First-principles data

With PBEsol, we obtain for hexagonal MnVC2 (space group P-6m2) a mean atomic volume of 8.2 A^3/atom.

Calculations on orthorhombic zinc indate (space group Pnma) (under uniaxial strain of +2.4% in the [100] direction) with PBEsol yield a mean atomic volume of 12.9 A^3/atom.

Calculations on Al2PAs (space group P3m1) with PBE+D3 yield a mean atomic volume of 21.9 A^3/atom.

Calculations on NbWSe3Te (space group P3m1) (+2.25% biaxial strain in the (0001) plane) with PBE+D3(BJ) yield a mean atomic volume of 22.3 A^3/atom.

Calculations on cubic Y4PS3 (space group Pm-3m) with PBEsol yield a mean atomic volume of 20.7 A^3/atom.

Calculations on rhombohedral InGaNAs (space group R3m) with PBEsol yield a mean atomic volume of 18.8 A^3/atom.

Calculations on rhombohedral InGaAl2O6 (space group R3) ((10-10) biaxial strain, ε = -3.6%) with PBEsol yield a mean atomic volume of 9.4 A^3/atom.

Calculations on orthorhombic Ga2TeS (space group Fmmm) with PBEsol yield a mean atomic volume of 23.7 A^3/atom.

With optB88-vdW, we obtain for orthorhombic AgNS2 (space group Imm2) a mean atomic volume of 18.5 A^3/atom.

With PBEsol, we obtain for monoclinic GaScB2N4 (space group Cm) a mean atomic volume of 9.0 A^3/atom.

With PBEsol, we obtain for trigonal Ba2SrSi6 (space group P-3m1) ((10-10) biaxial strain, ε = -0.75%) a mean atomic volume of 23.8 A^3/atom.

With BLYP, we obtain for trigonal MgCd2SeTe2 (space group P3m1) (under uniaxial strain of -1.6% in the [1-100] direction) a mean atomic volume of 34.9 A^3/atom.

With PBEsol, we obtain for hexagonal HfMo2N3 (space group P6_3/mmc) a mean atomic volume of 10.4 A^3/atom.

With SevenNet-l3i5 (machine-learned potential), we obtain for alpha-germanium(IV) nitride a mean atomic volume of 12.8 A^3/atom.

With SevenNet-0+D3(BJ) (machine-learned potential), we obtain for monoclinic Li2Nb4O11 (space group C2/m) a mean atomic volume of 13.4 A^3/atom.

Calculations on monoclinic WMoS2Se2 (space group Pm) ((001) biaxial strain, ε = -1.5%) with PBE+D3(BJ) yield a mean atomic volume of 18.1 A^3/atom.